Simulation summary

According to r²SCAN+U, VZrO4 in I41/a has a shortest V–O distance of 1.81 angstrom and a shortest Zr–O distance of 2.14 angstrom. At the DFT-r2SCAN level, PaMgF6 in I4/m shows a shortest Mg–F distance of 1.98 angstrom and a shortest Pa–F distance of 2.20 angstrom. At the DFT-r2SCAN level, IrNiLaAs2 in P4/nmm shows a shortest Ni–As distance of 2.37 angstrom, a shortest Ir–As distance of 2.55 angstrom and a shortest La–As distance of 3.18 angstrom. At the DFT-r2SCAN level, Li5SbS in P4/mmm shows a shortest Li–S distance of 2.54 angstrom, a shortest Li–Li bond length of 2.73 angstrom and a shortest Li–Sb distance of 2.82 angstrom. At the DFT-r2SCAN level, Ca2MgPt2 in Immm shows a shortest Mg–Pt distance of 2.66 angstrom and a shortest Ca–Pt distance of 3.06 angstrom. According to DFT-r2SCAN, TiPd5Cu2 in Pbam has a shortest Ti–Pd distance of 2.55 angstrom and a shortest Pd–Cu distance of 2.63 angstrom. According to DFT-r2SCAN, Pt3Nd7 in P63mc has a shortest Nd–Pt distance of 2.91 angstrom. According to DFT-r2SCAN, CrPdTe3 in R-3 has a shortest Cr–Te distance of 2.72 angstrom and a shortest Pd–Te distance of 2.73 angstrom. At the DFT-r2SCAN level, Ni13Tb4C4 in Cmmm shows a shortest C–C bond length of 1.36 angstrom, a shortest Ni–C distance of 1.86 angstrom, a shortest Ni–Ni bond length of 2.39 angstrom and a shortest Tb–Ni distance of 2.62 angstrom. At the r²SCAN+rVV10 level, Ba2Pd4InBi3 in P-4m2 shows a shortest Pd–Bi distance of 2.75 angstrom, a shortest Pd–In distance of 2.77 angstrom and a shortest Ba–Pd distance of 3.59 angstrom. At the DFT-r2SCAN level, Pd3Bi2Se2 in C2/m shows a shortest Pd–Se distance of 2.46 angstrom and a shortest Pd–Bi distance of 2.79 angstrom. According to r²SCAN+rVV10, ThNaCsI6 in P-31c has a shortest Th–I distance of 3.08 angstrom, a shortest Na–I distance of 3.18 angstrom and a shortest Cs–I distance of 3.75 angstrom. At the DFT-r2SCAN level, Sn3InMg2 in Cmmm shows a shortest In–Sn distance of 3.11 angstrom and a shortest Mg–Sn distance of 3.12 angstrom. According to DFT-r2SCAN, CuS2 (copper disulphide) in C2/m has a shortest S–S bond length of 2.02 angstrom and a shortest Cu–S distance of 2.39 angstrom. At the r²SCAN+rVV10 level, Fe2K9S7 in P213 shows a shortest Fe–S distance of 2.23 angstrom and a shortest K–S distance of 3.03 angstrom. According to DFT-r2SCAN, ZnLa2Ca in P4/mmm has a shortest La–Zn distance of 3.20 angstrom and a shortest Ca–Ca bond length of 3.87 angstrom. At the DFT-r2SCAN level, CeUPu2N4 in P2/m shows a shortest U–N distance of 2.34 angstrom, a shortest Ce–N distance of 2.48 angstrom and a shortest Pu–N distance of 2.48 angstrom. According to r²SCAN+U+rVV10, IrCoKCl6 in C2 has a shortest Ir–Cl distance of 2.35 angstrom, a shortest Co–Cl distance of 2.44 angstrom and a shortest K–Cl distance of 3.07 angstrom. At the DFT-r2SCAN level, Cu6Ni5 in C2/m shows a shortest Ni–Ni bond length of 2.43 angstrom, a shortest Ni–Cu distance of 2.46 angstrom and a shortest Cu–Cu bond length of 2.48 angstrom. At the DFT-r2SCAN level, SnTaSc in P4/nmm shows a shortest Ta–Ta bond length of 2.89 angstrom, a shortest Ta–Sn distance of 2.93 angstrom and a shortest Sc–Sn distance of 2.94 angstrom. According to r²SCAN+rVV10, Ag2NaFrPo2 in P-3m1 has a shortest Ag–Po distance of 2.93 angstrom, a shortest Na–Ag distance of 3.13 angstrom and a shortest Fr–Po distance of 3.95 angstrom. According to DFT-r2SCAN, Al2Fe7La3 in R-3m has a shortest Fe–Fe bond length of 2.51 angstrom, a shortest Fe–Al distance of 2.56 angstrom, a shortest La–Fe distance of 3.08 angstrom and a shortest La–Al distance of 3.10 angstrom. At the DFT-r2SCAN level, RhPt2B in Pmmn shows a shortest Rh–B distance of 2.09 angstrom and a shortest Pt–B distance of 2.17 angstrom. According to r²SCAN+rVV10, K2Na(CO3)(HCO3)·2H2O in Pnma has a shortest H–O distance of 0.98 angstrom, a shortest C–O distance of 1.26 angstrom, a shortest Na–O distance of 2.27 angstrom and a shortest K–O distance of 2.68 angstrom. At the DFT-r2SCAN level, CoMg8 in I4/mmm shows a shortest Mg–Co distance of 2.78 angstrom and a shortest Mg–Mg bond length of 2.99 angstrom. According to DFT-r2SCAN, NpRb4O5 in I4 has a shortest Np–O distance of 2.00 angstrom and a shortest Rb–O distance of 2.79 angstrom. At the DFT-r2SCAN level, Ho3Si3O10F in P21/c shows a shortest Si–O distance of 1.61 angstrom, a shortest Ho–O distance of 2.21 angstrom and a shortest Ho–F distance of 2.22 angstrom. At the DFT-r2SCAN level, TcNaRb2F6 in I4/mmm shows a shortest Tc–F distance of 1.98 angstrom, a shortest Na–F distance of 2.24 angstrom and a shortest Rb–F distance of 3.01 angstrom. According to DFT-r2SCAN, Ir4Ca2GeP3 in P-4m2 has a shortest Ir–P distance of 2.31 angstrom, a shortest Ir–Ge distance of 2.41 angstrom and a shortest Ca–Ir distance of 3.11 angstrom. At the DFT-r2SCAN level, V4GaN2S in P-6m2 shows a shortest V–N distance of 2.03 angstrom, a shortest V–S distance of 2.47 angstrom and a shortest Ga–V distance of 2.73 angstrom. At the DFT-r2SCAN level, BaCs2P2O7 in P21/c shows a shortest P–O distance of 1.52 angstrom, a shortest Ba–O distance of 2.64 angstrom and a shortest Cs–O distance of 3.09 angstrom. At the r²SCAN+rVV10 level, C4H5N3 in C2/c shows a shortest H–N distance of 1.02 angstrom, a shortest C–H distance of 1.08 angstrom and a shortest C–N distance of 1.33 angstrom.